| Crystal | Space group | Functional | Remark | Result |
|---|---|---|---|---|
| Cs2KMoF6 | Fm-3m | HSE06 hybrid DFT | - | calculated minimum vertical gap between the valence and conduction bands 4.50 eV |
| trigonal Tl$_{3}$CaMn$_{2}$Cl$_{9}$ | P$\bar{3}$m1, No. 164 | HSE06 hybrid DFT | - | calculated minimum vertical gap between the valence and conduction bands 4.81 eV; calculated energy gap including spin-orbit interaction 4.42 eV |
| orthorhombic BaPrAgSe$_{2}$S | Cmcm, No. 63 | HSE06 hybrid DFT | 4f levels left out | calculated minimum vertical gap between the valence and conduction bands 2.49 eV |
| rhombohedral TlAg$_{2}$InBr$_{6}$ | R3, No. 146 | HSE06 hybrid DFT | - | calculated minimum vertical gap between the valence and conduction bands 2.91 eV; calculated energy gap including spin-orbit interaction 2.65 eV; calculated minimum vertical band gap in the presence of SOC 2.86 eV |